First-principles data

Task: estimate the r2SCAN result for trigonal Zn2STe in P3m1.
Answer: volume 24 Å³ per atom

Task: estimate the r2SCAN result for trigonal Cd2HgZnS4 in P3m1 (+1.6% biaxial strain in the (0001) plane).
Answer: volume 25 Å³ per atom

Q: What does r2SCAN give for tetragonal Re2AgGa in P4/mmm (at 2 GPa)?
A: The volume is 15 Å³ per atom.

Q: What does LDA give for hexagonal GaAl2N3 in P63mc?
A: The volume is 11 Å³ per atom.